Simulation summary

Si(100)-(2×1), with one H on each dimer atom, etch step (*O)(*Si)(*SiH)SiF + HF(g) → (*Si)(*SiH)SiF2···*OH (HF adding across the Si-O back bond; O inserted in one of its back bonds), 1.18 nm² cell by r2SCAN+rVV10 → Si-F distance at the transition state (a bond that the reaction forms) 1.98 Å, O-H distance at the transition state (a bond that the reaction forms) 1.11 Å, fluorine–hydrogen separation in the transition state for the bond that breaks 1.28 Å, lower limit of the transition-state imaginary vibrational frequency 592 1/cm
OH-terminated α-cristobalite SiO₂(101) (4.9 single silanols/nm²), etch step (*O)3SiF + HF(g) → (*O)2SiF2 + *OH (HF breaking the Si-O back bond), 1.63 nm² cell by r2SCAN+rVV10 → silicon-fluorine distance in the transition-state geometry, for the bond that forms 1.90 Å, oxygen-hydrogen distance in the transition-state geometry, for the bond that forms 1.14 Å, fluorine-hydrogen distance in the transition-state geometry, for the bond that breaks 1.23 Å, silicon-oxygen distance in the transition-state geometry, for the bond that breaks 1.76 Å, lower limit of the imaginary vibrational frequency at the transition state 630 1/cm